Computed values

[r2SCAN+rVV10] wz-GaN with a cation-site Er concentration of 50%, stress-free, one quasi-random Ga24Er24N48 cell, uniform polarization reversal through the layered hexagonal structure (remark: 4f levels left out): V/N_cation at the transition state = 27.54 Å³, c/a ratio at the saddle point = 1.315, calculated band gap (at the transition state) = 1.5 eV
[HSE06 on r2SCAN geometries] a-InGaZnO (In:Ga:Zn = 2:1:1), O atom (bonded to 3 In at 2.09 to 2.22 Å), defect-free, quenched sample 5 (remark: such values missed their lab check; a learned potential made the glass): oxygen-17 quadrupolar coupling C_Q = 4.00 MHz
[r2SCAN+rVV10 + SOC] isolated Au adatom on free-standing single-layer antimonene (β phase) (remark: such values missed their lab check): E(0/+) - E_VBM = -0.26 eV, donor ionization energy (0/+) = 1.49 eV, Fermi-level position of the +1/0 charge-state transition, with the vacuum level as zero = -5.06 eV, acceptor ionization energy (−/0) = 0.73 eV, E_CBM - E(−/0) = 0.50 eV, Fermi-level position of the 0/-1 charge-state transition, with the vacuum level as zero = -4.07 eV
[r2SCAN+rVV10 on rescaled r2SCAN geometries] iridium (Fm-3m), bound vacancy–phosphorus pair, P next to 12 Ir, including the vacancy's formation, P taken from P2 gas (remark: not checked against measurements): solution energy E_sol excluding zero-point energy = 0.15 eV, dissolution energy with r2SCAN zero-point correction = 0.16 eV